First-principles data

With PET-MAD-S 1.6 (machine-learned potential), we obtain for In2Te (Cmcm) an atomic volume of 30.6 A^3/atom. With AM05, we obtain for FeMnPtPd2Ni3 (Pm) a DOS near EF (about ±0.4 eV) of 1.085 states/eV per atom, a degree of spin polarisation around EF of -43.22 % and a maximum atom-resolved spin moment of 3.458 μB. Calculations on the MnP-type NiSi(001) surface (Pnma) (11.0 Å thick film) with r2SCAN yield a DOS near EF (about ±0.2 eV) of 0.349 states/eV per atom. With PBEsol, we obtain for HfNb3Pt4Ge4 (Pm) a DOS near EF (about ±0.4 eV) of 0.560 states/eV per atom and a mixing energy relative to HfPtGe and NbPtGe in the Pnma structure of -1.312 meV/atom.